At the r2SCAN level, ullmannite-type IrSbSe (P213) shows a total magnetic moment per atom of 0.0 μB per atom. According to r2SCAN, corundum-type Ti2O3 (R-3c) has a total magnetic moment per atom of 0.0 μB per atom. According to r²SCAN+rVV10, NiCuLiF6 (R-3) has a total magnetic moment per atom of 0.0 μB per atom. At the r²SCAN+rVV10 level, V2CaO5 (Pmmn) shows a total magnetic moment per atom of 0.0 μB per atom. According to HSEsol, Cs3Cu3Sb2 (R-3m) has a total magnetic moment per atom of 0.0 μB per atom. At the r2SCAN level, Ga4SiS4 (I-4) shows a total magnetic moment per atom of 0.0 μB per atom. According to PBE, Tl4PtCs4 (P-43m) has a total magnetic moment per atom of 0.0 μB per atom. According to PBE0, Li2SiF6 (P312) has a total magnetic moment per atom of 0.0 μB per atom. At the r2SCAN level, AlTi2ZrSi (I4/mmm) shows a total magnetic moment per atom of 0.0 μB per atom. At the r2SCAN level, ZnFe2RuO6 (R3) (remark: the magnetic order is undecided) shows a total magnetic moment per atom of 0.2 μB per atom. According to optB86b-vdW, SnF4 (I4/mmm) has a total magnetic moment per atom of 0.0 μB per atom. At the r²SCAN+rVV10 level, W2VS4Cl2 (P-3m1) shows a total magnetic moment per atom of 0.0 μB per atom. At the r²SCAN+rVV10 level, CaIBr (Imma) shows a total magnetic moment per atom of 0.0 μB per atom. According to r2SCAN, GdCu2I5 (I4/m) has a total magnetic moment per atom of 0.0 μB per atom. According to r2SCAN, Pd5Ag2ZnSn2 (R-3m) has a total magnetic moment per atom of 0.0 μB per atom. At the r²SCAN+D4 level, LiOH·3H2O (Cc) shows a total magnetic moment per atom of 0.0 μB per atom. According to r2SCAN, LiRhTl2 (Fm-3m) has a total magnetic moment per atom of 0.0 μB per atom. At the r2SCAN level, Re2La3N7 (I4/mmm) shows a total magnetic moment per atom of 0.0 μB per atom. At the HSEsol level, SnKP (P3m1) shows a total magnetic moment per atom of 0.0 μB per atom. At the HSE06 level, CaCrO2 (P4/mmm) shows a total magnetic moment per atom of 0.0 μB per atom. At the r²SCAN+rVV10 level, Hf3N2 (P-3m1) shows a total magnetic moment per atom of 0.0 μB per atom. At the PBE level, Nb3Sb2Te5 (I-43m) shows a total magnetic moment per atom of 0.0 μB per atom. At the r2SCAN level, Ag2Cs4Te3 (Fmm2) shows a total magnetic moment per atom of 0.0 μB per atom. At the r2SCAN level, Ag2Se (Pnma) shows a total magnetic moment per atom of 0.0 μB per atom.